Simulation summary

When the reactant complex of the gas-phase reaction CoCp(CO) + SiF(OH)(OSiH3)2 → CoH(OSiF(OSiH3)2)Cp(CO) (triplet; second reactant: a molecular model of a silanol beside a fluoride; surface modeled: silica) is calculated with ωB97M-V//ωB97X-D3(BJ) (remark: not checked against measurements), the enthalpy minus the summed enthalpies of the isolated reactants, all at 298 K is -44.9 kJ mol⁻¹.
When the reactant complex of the gas-phase reaction Al(CH3CH(CH3)O)(CH3)2 + Si(NH2)(OSiH3)3 → Al(NHSi(OSiH3)3)(CH3)2 + CH3CH(CH3)OH (singlet; second reactant: a molecular model of an amino group on oxide; surface modeled: silicon oxynitride) is calculated with ωB97M-V//ωB97X-D3(BJ) (remark: not checked against measurements), the enthalpy minus the summed enthalpies of the isolated reactants, all at 298 K is -113.3 kJ mol⁻¹.